{"formula": "In", "sg": "P4132", "case": "(001) surface, 6.0 Å film", "xc": "PBEsol", "vacuum work function [eV]": 4.01, "experiment": "In (phase not stated): work function = 4.12 eV (polycrystal or average over low-index faces)"}
{"formula": "RuBiAs", "sg": "P21/c", "case": "(001) surface, 9.0 Å film", "xc": "r2SCAN+SOC", "vacuum work function [eV]": 4.49}
{"formula": "Al2HfTa2", "case": "(100) surface slab, ~11 Å thick, indexed on the ordered crystal's axes, outermost Al replaced by In", "xc": "mBEEF", "vacuum work function [eV]": 4.36}
{"formula": "Ca2Pd6Sb3", "sg": "P-62m", "case": "(10-10) surface, 19.7 Å film", "xc": "v2-sregTM", "vacuum work function [eV]": 3.91}
{"formula": "BiHfZr(110) surface", "sg": "I4mm, #107", "case": "5.3 Å thick film", "xc": "HSE06", "vacuum work function [eV]": 3.92}
{"formula": "Ag3CuIn3", "sg": "P63/mmc", "case": "(10-10) surface, 14.4 Å film", "xc": "rev-vdW-DF2", "vacuum work function [eV]": 4.22}
{"formula": "CClGd2(11-20) surface", "sg": "R-3m, #166", "case": "3.6 Å thick film", "xc": "PBEsol", "vacuum work function [eV]": 2.82}
{"formula": "Pt3Si2Sr(10-10) surface", "sg": "P63/mmc, #194", "case": "7.2 Å thick film", "xc": "HSE06", "vacuum work function [eV]": 4.38}
{"formula": "Ag3AuLa3(100) surface", "sg": "Imm2, #44", "case": "9.3 Å thick film", "xc": "vdW-DF-cx", "vacuum work function [eV]": 2.53}
{"formula": "Hf2PtSe4Te2", "case": "I_Te defect (next to 2 Hf and 1 Pt) in a sheet, site fraction 1/10", "xc": "HSE06", "remark": "doubtful", "vacuum work function [eV]": 5.14}
{"formula": "C6Nb2Ta3V(010) surface", "sg": "C2/m, #12", "case": "9.3 Å thick film", "xc": "r2SCAN", "vacuum work function [eV]": 3.72}
{"formula": "Hf3Si(111) surface", "sg": "Pm-3m, #221", "case": "7.3 Å thick film", "xc": "r2SCAN", "vacuum work function [eV]": 4.08}
{"formula": "In2OSc6(111) surface", "sg": "Fm-3m, #225", "case": "20.5 Å thick film", "xc": "r2SCAN+D3(BJ)", "vacuum work function [eV]": 3.90}
{"formula": "N3V4(100) surface", "sg": "I4/mmm, #139", "case": "4.0 Å thick film", "xc": "HISS", "vacuum work function [eV]": 3.52}
{"formula": "ScZrRuCo", "sg": "F-43m", "case": "(110) surface, 11.2 Å film", "xc": "LDA", "vacuum work function [eV]": 4.25}
{"formula": "CaIn2Ni2(010) surface", "sg": "C2/m, #12", "case": "8.0 Å thick film", "xc": "rev-vdW-DF2", "vacuum work function [eV]": 3.98}
{"formula": "CoNiAs", "sg": "P-62m", "case": "(10-10) surface, 10.4 Å film", "xc": "r2SCAN", "vacuum work function [eV]": 4.81}
{"formula": "AgPd4Sn(100) surface", "sg": "C2/m, #12", "case": "4.2 Å thick film", "xc": "HSE06", "vacuum work function [eV]": 4.53}
{"formula": "Al3Rh2Ti", "case": "(110) surface slab, thickness: approx. 8 Å, indexing: ordered cell", "xc": "HSE06", "vacuum work function [eV]": 4.43}
{"formula": "Co2Ni4Pd3(110) surface", "sg": "C2/m, #12", "case": "10.2 Å thick film", "xc": "HSE06", "vacuum work function [eV]": 4.30}
{"formula": "Pd3Au3Cu2", "sg": "Immm", "case": "(100) surface, 3.9 Å film", "xc": "HSE12", "vacuum work function [eV]": 4.91}
{"formula": "trinickel phosphide (Ni3P)", "case": "(001) surface slab, thickness ≈ 10 Å, Cu substituted for the outermost Ni", "xc": "HISS", "vacuum work function [eV]": 3.63}
{"formula": "Ga4LaSc2(100) surface", "sg": "Immm, #71", "case": "8.1 Å thick film", "xc": "r2SCAN+SOC", "vacuum work function [eV]": 3.72}
{"formula": "CaSc2Pd2", "sg": "P4/mbm", "case": "(100) surface, 7.8 Å film", "xc": "optPBE-vdW", "vacuum work function [eV]": 3.65}